First-principles data

crystal, space group, case, functional, remark, result
single Cd atom on freestanding 1H-TaS2 monolayer with one S vacancy in the top S layer, -, "relaxed adsorption geometry, approach from above, periodic sheet of 47 atoms", rev-vdW-DF2, -, work function (on the atom's side) 5.57 eV
Zr, P63/mmc, Sn on Zr's site at the I2 stacking fault on (0001), RPBE on r2SCAN geometries, not checked against measurements, "segregation energy (on the site nearest the fault plane, negative if bound) -0.308 eV"